DFT results

K2MnP2S6 (space group P21/c, monoclinic) / r²SCAN+rVV10 / average Bader volume per K atom 21.9 Å3 / average Bader volume per Mn atom 12.1 Å3 / average Bader volume per P atom 10.7 Å3 / average Bader volume per S atom 31.3 Å3
Pd12TiY3 (space group P4/mmm, tetragonal) / r2SCAN / reflectivity (450 nm) 56 % / reflectivity (550 nm) 50 % / reflectivity (633 nm) 52 % / reflectivity (650 nm) 53 %
LaPd2Al3 (space group P6/mmm) / r2SCAN / lanthanum 5d occupation number per atom 2.2 / mean energy of the filled lanthanum 5d states measured from the Fermi level -2.18 eV / lanthanum 4f occupation number per atom 0.1 / mean energy of the filled lanthanum 4f states measured from the Fermi level -2.01 eV / palladium 4d occupation number per atom 9.3 / mean energy of the filled palladium 4d states measured from the Fermi level -3.51 eV
CS3Sc8Se4 (space group R-3m, rhombohedral) / r2SCAN / elastic modulus c11 185 GPa / elastic modulus c12 48.6 GPa / elastic modulus c13 62.3 GPa / elastic modulus c33 178 GPa / elastic modulus c44 75.4 GPa / elastic modulus c14 -17.3 GPa
K4O8P2Pd (space group C2/m, monoclinic) / r2SCAN / oxygen 2p occupation number per atom 5.0 / O 2p-band center vs. VBM (occupied states) -3.14 eV
TlInGa2F8 (space group P-3m1) / r²SCAN shifted to the HSE06 gap / n(E ⊥ c) at 589 nm 1.56 / n (E ∥ c, λ = 589 nm) 1.55
CuLuS2 (space group Pnma, orthorhombic) / r2SCAN / splitting of the top two valence bands 0.00 eV
As4K2SnZn3 (space group Cm, monoclinic) / r²SCAN+rVV10 / mean atomic volume 24.6 Å³ per atom
P4Re (space group Pbca, orthorhombic) / r2SCAN / elastic modulus c44 185 GPa / elastic modulus c55 95.9 GPa / elastic modulus c66 123 GPa
Mg2RhTe (space group Cmcm) / r2SCAN / calculated electronic band gap 0.00 eV
Ag3La2Zn (space group Cm, monoclinic) / r2SCAN / elastic modulus c44 16.5 GPa / elastic modulus c55 17.1 GPa / elastic modulus c66 17.4 GPa / elastic modulus c15 6.1 GPa / elastic modulus c25 9.0 GPa / elastic modulus c35 6.6 GPa
BiFeOTe2 (space group P1, triclinic) / r2SCAN / minimum Fe–O interatomic distance 1.95 Å / minimum Bi–O interatomic distance 2.23 Å / minimum Fe–Te interatomic distance 2.59 Å
RuSe5Y6 (space group C2/m, monoclinic) / r2SCAN / yttrium 4d occupation number per atom 2.0 / ruthenium 4d occupation number per atom 7.4 / mean energy of the filled ruthenium 4d states measured from the Fermi level -2.21 eV / selenium 4p occupation number per atom 4.7 / mean energy of the filled selenium 4p states measured from the Fermi level -4.67 eV
C3H19NNa2O12P2 (space group P-1) / r²SCAN + spin-orbit coupling / magnitude of the valence-band spin splitting 0.00 meV / α (VB spin splitting) 0.00 eV Å / conduction band spin-splitting energy 0.00 meV / CB spin-splitting coefficient α 0.00 eV Å
Ce2Ni3OsSi4 (space group P-4m2, tetragonal) / r2SCAN / average Bader volume per Ce atom 18.4 Å3 / average Bader volume per Ni atom 14.1 Å3 / average Bader volume per Os atom 22.0 Å3 / average Bader volume per Si atom 13.8 Å3
Br6MnSn2 (space group C2/m, monoclinic) / r²SCAN+U+rVV10 / me* along b 0.34 m0 / electron effective mass at 6° from c* 0.95 m0 / electron effective mass in a direction tilted 6 degrees from the a axis 1.5 m0